formula; symmetry; method; result
rhombohedral ordered ScSb0.5P0.5; R-3m; DFT-r2SCAN; "Bader partial charge averaged over Sc sites 1.64 e; Bader partial charge averaged over Sb sites -1.46 e; Bader partial charge averaged over P sites -1.82 e"
hexagonal Sn3Ir2Ti3; P-62m; DFT-r2SCAN; "Bader partial charge averaged over Ti sites 1.38 e; Bader partial charge averaged over Ir sites -1.64 e; Bader partial charge averaged over Sn sites -0.29 e"